DFT results

IrNiSe4 (space group C2/m); r2SCAN+D3(BJ); average volume per atom: 19.0 A^3/atom
Cd2IrSr2 (space group C2/m, #12); HSE12s; average volume per atom: 29.1 A^3/atom